Si–H bond-breaking reaction of SiGe with HF in aqueous media (cluster model: SiH2(GeH3)–H), associative attack at 1 molar etchant, with 3 more water molecules included explicitly / r2SCAN-D4/SMD//B3LYP-D4 (remark: this method missed its lab check) / Gibbs energy barrier at 25 °C (largest rise from the reactants or any minimum reached first): 70.6 kJ/mol / log10 of the Eyring rate per bond in s⁻¹ (25 °C, 1 mol/L of etchant): 0.4